First-principles data

In the lab, MoO2Cl2 (phase not stated) shows a formation enthalpy of -173.1 kcal/mol. DFT (LDA) gives dichlorodioxomolybdenum(VI) (No. 26) an energy of formation of -1.76 eV/atom.

DFT-PBEsol gives InGa4AsSb4 (No. 160) a lowest optical phonon at the zone centre (negative if imaginary) of 28.27 cm⁻¹.